Task: estimate the SevenNet-l3i5+D3(BJ) (machine-learned potential) result for AgGaOS in P21/c.
Answer: cell volume per atom 17.9 Å³ per atom

Task: estimate the HSE12s+SOC result for FeB-type titanium monosilicide in Pnma, No. 62.
Answer: cell volume per atom 14.5 Å³ per atom